Simulation summary

Compound	Space group	Method	Mean distance from the B site to its 4 nearest neighbours [Å]
In$_{4}$B$_{2}$P$_{3}$Sb$_{2}$As	Cm, monoclinic	GGA-PBEsol	2.045